r2SCAN run on Li2Mg6Cu (space group No. 189) finished: volume = 19.9 Å³ per atom
r²SCAN+rVV10 run on RaNbO2N (space group No. 123), (211) surface plane (remark: perhaps lowered by a distortion) finished: surface energy = 1.02 J/m²
r2SCAN run on HfCuGe (space group No. 189), (21-31) surface plane finished: surface energy = 1.58 J/m²
r2SCAN run on σ-Ta2Ir, (310) surface plane finished: work function = 4.49 eV
r²SCAN+rVV10 run on skippenite (Bi2TeSe2) finished: exfoliation energy = 19.0 meV/Å²
r2SCAN run on NaZnP (space group No. 129) finished: volume = 18.6 Å³ per atom
r2SCAN run on La3InTe6 (space group Cmc21), (021) surface finished: surface energy = 0.38 J/m²
r2SCAN run on LiBaSb (space group P4/nmm), (001) surface finished: ionization energy = 2.31 eV